Calculated properties

Cu (No. 225), brittle cleavage along a (111) sheet of Si solutes occupying Cu lattice sites, 1 Si per 4 primitive in-plane unit cells (planar density 4.52 × 10¹⁴ cm⁻²), electrically neutral cell, fracture plane between layers initially 2.06 Å apart; r2SCAN (remark: not checked against measurements); rigid ΔW_sep per Si atom (doped minus pure crystal): -0.48 eV; maximum traction under rigid separation: 20.8 GPa; relative change in maximum cleavage stress compared with the pristine crystal: -6.5 %
Co (No. 194), brittle cleavage along a (0001) sheet of Si solutes occupying Co lattice sites, 1 Si per 4 primitive in-plane unit cells (planar density 4.78 × 10¹⁴ cm⁻²), electrically neutral cell, fracture plane between layers initially 1.98 Å apart; r²SCAN+rVV10 on rescaled PBEsol geometries (remark: not checked against measurements); rigid ΔW_sep per Si atom (doped minus pure crystal): -0.74 eV; maximum traction under rigid separation (estimated at the PBEsol peak-traction opening): 33.3 GPa; estimated change in peak cohesive stress (σ_max − σ_max,pure)/σ_max,pure at the PBEsol peak-traction opening: -9.8 %